revM06 run on ordered Sn0.125Si0.875 (Cmm2) finished: calculated bandgap energy = 1.7 eV
HSE06 run on WRu3 (P4/mmm) finished: calculated bandgap energy = 0.0 eV
HSE06 run on KNaTiF6 (P312), (10-10) biaxial strain, ε = +2% finished: calculated bandgap energy = 7.3 eV
r2SCAN run on VSbO5 (C2/c) finished: calculated bandgap energy = 2.4 eV